HfZr3 (space group Pmm2), neutral Zr-on-Hf antisite, 32-atom cell / r²SCAN / density of states within about 0.4 eV of the Fermi energy 0.977 states/eV per atom